DFT results

[DFT-r2SCAN] wurtzite aluminum nitride, Pd_Al center: defect luminescence FWHM at 300 K = 0.53 eV, defect electron-phonon coupling strength (Huang-Rhys S) = 6.5
[DFT-r2SCAN] Zr2ON2 [C2/m], Sc on Zr's site: defect luminescence FWHM at 300 K = 0.47 eV, defect electron-phonon coupling strength (Huang-Rhys S) = 9.1